Crystal	Symmetry	System	Method	Result
YRhTe	F-43m	ε_biax = -1.6% in the (111) plane	TM	computed smallest direct gap 0.560 eV
Nb6Cr	C2/m	-	PBEsol	bulk modulus 189 GPa